{"formula": "Co2MnTa", "sg": "No. 225", "xc": "DFT (r2SCAN)", "volume [Å³ per atom]": 13.2}
{"formula": "Ti5Zr3Bi8O28", "sg": "No. 1", "xc": "r2SCANh", "volume [Å³ per atom]": 13.6}
{"formula": "Y2LaSr2Se4I2", "sg": "No. 166", "xc": "r2SCAN+rVV10", "density [g/cm³]": 5.30, "energy above competing phases [meV/atom]": 41, "cohesive energy [eV/atom]": 4.86, "states at Fermi level [per eV per atom]": 0.39}
{"formula": "Zn2GeSiN4 (101) surface", "sg": "No. 82", "xc": "DFT (r2SCAN)", "remark": "may be polar", "surface energy [J/m²]": 2.65}
{"formula": "2H-WSe2", "measured": "band gap 1.2 eV (n-type)", "xc": "hybrid DFT (HSE06)", "calculated band gap [eV]": 1.59}
{"formula": "GaZn2SbO6", "sg": "No. 146", "case": "temperature: 300, bands: hse06, carriers: electrons, doping: 19", "xc": "perturbation theory (r2SCAN)", "electronic permittivity, as AMSET was given it": 4.3}
{"formula": "Zr4Mg5Y", "sg": "No. 65", "case": "spin-orbit: if heavy", "xc": "linear response in r2SCAN", "electron-phonon coupling λ": 0.58}
{"formula": "GaBa3N3", "sg": "No. 14", "case": "temperature: 900, bands: hse06, carriers: electrons, doping: 19", "xc": "strained cells' levels (r2SCAN, without spin-orbit coupling)", "electrons' deformation potential [eV]": 1.8}
{"formula": "BiSnCs (101) surface", "sg": "No. 44", "xc": "DFT (r2SCAN)", "surface energy [J/m²]": 0.19}
{"formula": "Rh2Zr2GeTe (110) surface", "sg": "No. 115", "xc": "DFT (PBEsol)", "surface energy [J/m²]": 1.84}
{"formula": "Zn4In2As3I5", "sg": "Pmm2", "xc": "DFT (r2SCAN)", "bulk modulus [GPa]": 29}
{"formula": "Co3Ir", "sg": "P63/mmc", "xc": "OFR2", "formation energy [eV per atom]": 0.02}